- Au2Zn in Cmc21: rVV10 near-Fermi-level density of states (DOS, window half-width ≈ 0.2 eV) 0.313 states/eV per atom
- BaLaPd2As2 in P-3m1: DFT (PBEsol) average volume per atom 23 Å³/atom